According to DFT-PBEsol, the In₂GaSb₃(11-20) surface (space group P3m1, No. 156) (film 6.8 angstroms in thickness) has an ionization energy of 4.63 eV.